At the DFT-PBEsol level, the step along [010] on the (100) surface of Pt (Fm-3m) (unreconstructed, one layer high, from the vicinal (401) surface with terraces 7.8 Å wide) (remark: the same calculation in r2SCAN+rVV10 missed its lab check) shows a ledge formation energy per edge repeat unit of 258 meV and a ledge energy per unit length of 65.9 meV/Å.

At the DFT-PBEsol level, the surface step with line direction [001] on the (110) plane of metallic rhodium (Fm-3m) (vicinal model: unreconstructed (430), single-height steps, terrace width = 9.3 Å) (remark: the same calculation in r2SCAN+rVV10 missed its lab check; not converged with the slab's thickness or the k-mesh) shows a ledge formation energy per edge repeat unit of 289 meV and a ledge energy per unit length of 76.5 meV/Å.